Calculations on a Zn atom (bonded to 4 O; 3.94 Å from the defect) at interstitial H (charge +1; as a hydroxyl; nearest metals Zn at 2.2 Å, Ga at 2.4 Å, In at 2.7 Å, Ga at 2.8 Å and In at 2.9 Å) in amorphous InGaZnO4 with r2SCAN (remark: not checked against measurements; a learned potential made the glass; without the cell's charged background, about 0.2 eV higher per unit of positive charge; with the core hole its sign may differ) yield an initial-state Zn 1s core-level binding energy shift relative to the Zn average in the defect-free film of 0.31 eV and an initial-state Zn 1s core-level binding energy shift relative to the same atom in the defect-free structure of 0.12 eV.